Computed values

## CrNbN (space group P4/nmm)
DFT-r2SCAN results
incompressibility: 227 GPa